Calculated properties

(111) face of bare aluminum, ordered monolayer of the phosphonic acid C11H23O3P (R-PO(OH)2 → RPO3H* + ½ H2, R = undec-10-enyl) by BEEF-vdW on rev-vdW-DF2 geometries (remark: this kind of calculation missed its lab check) => grafting density giving the lowest per-molecule energy (of 3.63, 4.15 and 4.84) 3.63 molecules/nm²
bare (10-10) surface of GaN, ordered monolayer of the carboxylic acid C13H26O2 (R-COOH → RCOO* + H*, R = dodecyl, H* on a surface anion) by optB88-vdW on rev-vdW-DF2 geometries (remark: this kind of calculation missed its lab check) => grafting density giving the lowest per-molecule energy (of 2.43, 3.04 and 4.06) 3.04 molecules/nm²
bare (110) surface of NiAl, ordered monolayer of the thiol C18H38S (R-SH → RS* + ½ H2, R = octadecyl) by r2SCAN+rVV10 on rev-vdW-DF2 geometries (remark: this kind of calculation missed its lab check) => grafting density σ with the lower energy per molecule (tested at 3.46 and 4.33) 3.46 molecules/nm²